Computed values

We ran one-shot HSE06 on r2SCAN+rVV10 orbitals and geometries on an unsupported 6-cation-layer (100) slab cleaved from ferroelectric o-ZrO2 (Pca21) (polarization along c, fluorine substituted for oxygen 2:1 on both surfaces, 2 O replaced per surface per 26 Å² cell) (remark: not checked against measurements; the bare film is only metastable) and found that its oxygen-to-fluorine substitution energy of the bare film per O replaced by 2 F (reactant HF, byproduct H2O, negative if favorable) is -1.985 eV and its Δ(E_vac − E_VBM) relative to the bare film (bulk VBM, mean of the two faces) is 1.59 eV.
We ran r2SCAN on r2SCAN+rVV10 geometries on a t-Hf0.5Zr0.5O2 (110) slab in vacuum (P42/nmc, 6 cation layers) (indexed with a = 3.6 Å, b = 3.6 Å, c = 5.2 Å, alternating Hf/Zr layers, coverage of 2 HF per 26 Å² surface cell on each side) (remark: not checked against measurements; the bare film is only metastable; it may have no barrier to the lower form; only metastable) and found that its reaction energy per HF taken up by the bare film (negative if exothermic) is -2.479 eV.
We ran r2SCAN on r2SCAN+rVV10 geometries on an unsupported 8-cation-layer (101) slab cleaved from ferroelectric o-HfO2 (Pca21) (bulk polarization along c, 1×2 supercell, OH⁻ on the positive termination and H⁺ on the negative one, each at a coverage of 1 per 73 Å² cell) (remark: not checked against measurements; includes the effect of the field from its faces' net charge; the bare film is only metastable) and found that its reaction energy relative to the bare film per pair of charges added to the surfaces, with uptake of H2O (negative if favorable) is -3.889 eV.